oxygen vacancy with incorporated hydrogen near the interface between amorphous ZrO2 and the amorphous Al2O3 beneath it (z = 5.4 Å into amorphous ZrO2, with z = 0 at interface 1) was studied in r²SCAN (remark: one site in one model; the passivant doesn't stay bonded at the defect; this method missed its lab check), where its O–H interatomic distance, q = +3 equals 0.970 Å, its harmonic O-H stretching-mode wavenumber (q = +3) equals 3652 cm^-1, its O-H stretch wavenumber with anharmonic correction, charge +3 equals 3463 cm^-1, its harmonic O–D stretching frequency, charge state +3 equals 2659 cm^-1 and its anharmonic O-deuterium stretching vibrational frequency in the +3 charge state equals 2558 cm^-1.

Ti on Ga's site with added H near the interface of amorphous HfO2 on amorphous InGaZnO4 (2.9 Å into the amorphous InGaZnO4 from interface 1) was studied in r²SCAN (remark: one site in one model; this method missed its lab check), where its O–H interatomic distance, q = +2 equals 0.988 Å, its harmonic O-H stretching-mode wavenumber (q = +2) equals 3295 cm^-1, its O-H stretch wavenumber with anharmonic correction, charge +2 equals 3000 cm^-1, its harmonic O–D stretching frequency, charge state +2 equals 2399 cm^-1 and its anharmonic O-deuterium stretching vibrational frequency in the +2 charge state equals 2244 cm^-1.

Within r²SCAN, La_Al-H complex near the a-Al2O3/a-InGaZnO4 interface (z = 1.1 Å into amorphous Al2O3, with z = 0 at interface 1) (remark: one site in one model; this method missed its lab check) is found to have an O–H interatomic distance, q = +1 of 0.977 Å, a harmonic O-H stretching-mode wavenumber (q = +1) of 3503 cm^-1, an O-H stretch wavenumber with anharmonic correction, charge +1 of 3284 cm^-1, a harmonic O–D stretching frequency, charge state +1 of 2550 cm^-1 and an anharmonic O-deuterium stretching vibrational frequency in the +1 charge state of 2434 cm^-1.